[r²SCAN with a full core hole] amorphous Ga-Zn-O with Ga:Zn = 1:2, O atom (of a hydroxyl; neighbours Zn at 1.91 Å (which has 4 O), Zn at 1.96 Å (4 O); H at 0.984 Å; 0.98 Å from the defect) at interstitial H (charge +1; as a hydroxyl; nearest metals Zn at 2.3 Å, Zn at 2.4 Å, Ga at 2.5 Å, Zn at 2.8 Å and Zn at 3.0 Å) (remark: such values missed their lab check; a learned potential made the glass): O K-edge absorption onset shift relative to the same atom without the defect = 1.59 eV, ΔE_centroid (O K-edge XAS, relative to the same atom without the defect) = 1.05 eV